Calculated properties

PBE+D3 gives a 2D form of Bi2Sb2Se3Te3 (Cm) (2 layers) (remark: doubtful) an electron affinity χ of 5.1 eV.

rev-vdW-DF2 gives a 2D form of 1T-tin(IV) selenide (4 layers) an electron affinity χ of 5.6 eV. Experiment gives SnSe2 (P-3m1) an electron affinity of 5.18 eV (n-type).

PBE+SOC gives a 2D form of SnGeSe4 an electron affinity χ of 5.5 eV.

r2SCAN predicts that a 2D form of HfTiS2Se2 has an electron affinity χ of 5.5 eV.

WC predicts that the (11-20) surface of In2NAs (R3m) (5.8 Å film) has an electron affinity χ of 4.5 eV.

HSE06 gives a rock-salt barium monotelluride(110) slab (Fm-3m) (4.9 Å film) an electron affinity χ of 1.8 eV. When BaTe (cubic, Fm-3m) is measured, the electron affinity is 1.43 eV (298 K).

PBEsol predicts that the (100) facet of hafnium dioxide (HfO2) (P4_2/nmc) (8.9 Å film) has an electron affinity χ of 1.9 eV. In the lab, HfO2 (phase not stated) shows an electron affinity of 2.7 eV.

LDA gives the (11-20) surface of RbPb2AsBr2 (P-6m2) (8.6 Å film) an electron affinity χ of 3.6 eV.